Simulation summary

| formula | space group | case | theory | result | experimental value |
|---|---|---|---|---|---|
| Pb4SnTe5 | R-3m | - | GGA-PBEsol | lowest optical phonon frequency at Γ (imaginary shown as negative) 32.87 cm⁻¹ | - |
| SiO2 | C2 | - | GGA-PBEsol | lowest optical phonon frequency at Γ (imaginary shown as negative) 48.28 cm⁻¹; mean electronic dielectric constant ε_∞ 2.060; isotropically averaged refractive index n(λ → ∞) 1.435 | SiO2 (quartz, P3121): refractive index = 1.553 (at 589.3 nm, 293 K); SiO2 (α-quartz, P3121): electronic permittivity = 2.4 |
| Ti2NbC2Si | P63mc | - | PET-OMAD-S (machine-learned potential) | lowest optical phonon frequency at Γ (imaginary shown as negative) 83.22 cm⁻¹ | - |
| ordered Ba0.25Sr0.75Te | P4/mmm | - | rev-vdW-DF2 | lowest optical phonon frequency at Γ (imaginary shown as negative) 33.25 cm⁻¹ | - |
| TiPdPtAu | I-4m2 | - | EAM (force field) | lowest optical phonon frequency at Γ (imaginary shown as negative) 98.05 cm⁻¹ | - |
| GeSiO3 | R-3 | - | r²SCAN | lowest optical phonon frequency at Γ (imaginary shown as negative) 156.6 cm⁻¹ | - |
| LaIr2Ga2 | I4/mmm | - | MACE-MPA-0 (machine-learned potential) | lowest optical phonon frequency at Γ (imaginary shown as negative) 67.91 cm⁻¹ | - |
| Mn2AlGe | I4mm | +2% [110] uniaxial strain | r²SCAN | lowest optical phonon frequency at Γ (imaginary shown as negative) 111.0 cm⁻¹ | - |
| GaB3As3P | P3m1 | - | HSE | lowest optical phonon frequency at Γ (imaginary shown as negative) 70.54 cm⁻¹ | - |
| TaNiGa | F-43m | (001) in-plane biaxial strain of +1% | PET-OMat-S (machine-learned potential) | lowest optical phonon frequency at Γ (imaginary shown as negative) 188.9 cm⁻¹ | - |
| Ag4AuSn | C2 | -2.4% uniaxial strain along [001] | GGA-PBEsol | lowest optical phonon frequency at Γ (imaginary shown as negative) 64.97 cm⁻¹ | - |
| PtAgCu | P3m1 | - | SevenNet-l3i5 (machine-learned potential) | lowest optical phonon frequency at Γ (imaginary shown as negative) 57.00 cm⁻¹ | - |
| MgYIr2Ge2 | P-3m1 | - | HSE12s | lowest optical phonon frequency at Γ (imaginary shown as negative) 82.16 cm⁻¹ | - |
| Mg2Zr2Hg | I4/mmm | - | r²SCAN | lowest optical phonon frequency at Γ (imaginary shown as negative) 86.64 cm⁻¹ | - |
| CrB-type scandium monosilicide | - | - | HSE | lowest optical phonon frequency at Γ (imaginary shown as negative) 192.4 cm⁻¹ | - |
| InSb3Se2Te4 | R3m | - | r2SCAN+D3(BJ) | lowest optical phonon frequency at Γ (imaginary shown as negative) 15.95 cm⁻¹ | - |
| Zn2RuGa3 | R-3m | - | PET-OMat-S (machine-learned potential) | lowest optical phonon frequency at Γ (imaginary shown as negative) -80.71 cm⁻¹ | - |
| IrRh | P-6m2 | - | HSE | lowest optical phonon frequency at Γ (imaginary shown as negative) 143.0 cm⁻¹ | - |
| Li2TeIBr5 | Cm | +1% [100] uniaxial strain | r2SCAN+D3(BJ) | lowest optical phonon frequency at Γ (imaginary shown as negative) 58.72 cm⁻¹ | - |
| SrBi2O6 | P-31m | (10-10) in-plane biaxial strain of +3% | HSE | lowest optical phonon frequency at Γ (imaginary shown as negative) 86.40 cm⁻¹ | - |
| ordered RbNa0.5Li0.5S | P-4m2 | using the K2NaLiS2 cell parameters | GGA-PBEsol | lowest optical phonon frequency at Γ (imaginary shown as negative) 72.78 cm⁻¹ | - |
| PtAs | P-3m1 | - | PET-OMat-S (machine-learned potential) | lowest optical phonon frequency at Γ (imaginary shown as negative) 86.70 cm⁻¹ | - |
| YNiAuZn | R3m | - | SevenNet-l3i5 (machine-learned potential) | lowest optical phonon frequency at Γ (imaginary shown as negative) 94.82 cm⁻¹ | - |
| BaHfSb2 | R-3m | on the lattice of BaHfAs2 | HSE | lowest optical phonon frequency at Γ (imaginary shown as negative) 112.9 cm⁻¹ | - |